Simulation summary

Compound & Theory & Common logarithm of the number of holes per cubic centimeter & log₁₀ of the charge carried by compensating defects in e per cm³ & log10 dopant solubility [cm^-3] & Supersaturation (μ − μ$_{sat}$) [eV] \\
\hline
4H-SiC grown at T = 1600 °C with anion share 0.7 and doped with Al to 10^19.5 cm^-3 & r2SCAN & 18.75 & 14 & 20.01 & -0.367 \\